First-principles data

Q: What does r²SCAN give for Hf₄Ga₂CN (P3̄m1)?
A: The density of states at the Fermi level is 0.33 per eV per atom.

Task: estimate the r²SCAN result for TiCu₄ZnGa₂ (P4/mmm).
Answer: unscreened free-carrier plasma energy ħω_p 4.91 eV, minimum Drude plasma frequency over polarization directions 3.94 eV, energy of the lowest plasmon mode 14.83 eV, negative of the ratio of the real to the imaginary part of the permittivity at 633 nm 0.13, solar absorptance αs (opaque) 38 % and visible transmittance T_vis at a film thickness of 10 nm 19 %

Task: estimate the r2SCAN+rVV10 result for C₉H₅ClN₂O₂ (P1̄).
Answer: average Bader volume per C atom 8.3 Å^3, average Bader volume per H atom 5.9 Å^3, average Bader volume per O atom 14.2 Å^3, average Bader volume per N atom 15.7 Å^3 and average Bader volume per Cl atom 29.5 Å^3

Q: What does r2SCAN+rVV10 give for C₁₅H₂₀BrNO₃ (P2₁)?
A: The b-axis electron effective mass is 4.0 m₀ and the effective mass of electrons at an angle of 10° to the normal of the (100) plane is 17 m₀.